r2SCAN+D4 gives monoclinic MoTeS [P2₁/m, no. 11] (species: Te, start: crystal) a mass that the first step gives off as Te of 16.6 %. DFT (r2SCAN) gives monoclinic cobalt beryllium nitride CoBe₄N [C2/m, no. 12] a density of 3.86 g/cm³, an energy above competing phases of 249 meV/atom, a cohesive energy of 4.51 eV/atom and a states at Fermi level of 0.08 per eV per atom. r2SCAN+rVV10 gives orthorhombic Cs₂Mn₇As₄Te₂ [Cmm2, no. 35] a formation energy of -0.65 eV/atom. r2SCAN+rVV10 gives rhombohedral potassium gold antimonide K₃Au₃Sb₂ [R-3m, no. 166] a shear modulus of 12 GPa and a Young's modulus of 31 GPa. r2SCAN+U predicts that trigonal CsCrCl₃ (cesium trichlorochromate(II)) [P3₁21, no. 152] has a net magnetic moment of 0.80 μB/atom. hybrid DFT (HSE06) predicts that Sr2BiGaO6 [I4/m] has a calculated least direct gap of 1.82 eV. DFT (r2SCAN) gives KCuO [I41/amd] a formation energy of -1.00 eV/atom. DFT-PBE predicts that orthorhombic LiYAl₂ intermetallic [Cmcm, no. 63] has a formation energy of -0.30 eV/atom.